otherwise clean Si(001) surface in its 2×1 reconstruction under +1.5% in-plane strain, reaction SiH2Cl* → SiHCl* + H* (decomposition of an adsorbed fragment; the group's H moves to a surface Si atom that is two bonds from its site) at the two atoms of one dimer (Si-SiH2Cl and Si-Cl), 2.44 nm² cell | rev-vdW-DF2//r2SCAN+rVV10 (remark: r2SCAN+rVV10 missed its lab check on barriers; a bare dimer is flat rather than buckled in some state; a spin crossing wasn't calculated; on this stretched face a flat dimer may be lower; the reference surface relaxed to a lower form) | barrier height: 1.17 eV
amorphous SiO2 slab with an areal density of 4.1 OH per nm², etch step (*O)2Si(OH)2 + HF(g) → (*O)SiF(OH)2 + *OH (HF breaking the Si-O back bond), at a site where one Si atom starts bonded to O at 1.60, O at 1.63, O at 1.64, O at 1.64 Å, 1.45 nm² cell | ωB97M-V//r2SCAN+rVV10 (remark: r2SCAN+rVV10 missed its lab check on barriers; one patch of a glass that a learned potential made; one site of one small amorphous model; the surface is metastable, as it has a lower form) | forward activation barrier starting from the adsorbed reactant: 1.15 eV | reverse barrier: 0.98 eV
(111) surface of germanium with every outermost atom terminated by a single hydrogen atom, etch step (*Ge)GeBr3 → *GeBr + GeBr2(g) (GeBr2 leaving), 1.25 nm² cell | RPBE//r2SCAN+rVV10 (remark: r2SCAN+rVV10 missed its lab check on barriers) | ΔE‡: 0.82 eV | overall reaction barrier, taken as the greatest climb from any state to a later one on the energy profile including desorption: 0.82 eV